Computed values

Within HSE06@PBE, HCdSCl (space group P63mc) is found to have a calculated smallest direct gap of 3.533 eV.